First-principles data

## Ga7AlAs8 (space group F-43m), Re dopant on an Al site, alloy with an ordered atomic arrangement
r²SCAN results
distance from the Re atom to its nearest neighbour, As (charge +1): 2.41 Å
displacement of the Re atom from the lattice site (charge +1): 0.03 Å
distance from the Re atom to its nearest neighbour, As (charge 0): 2.40 Å
displacement of the Re atom from the lattice site (charge 0): 0.02 Å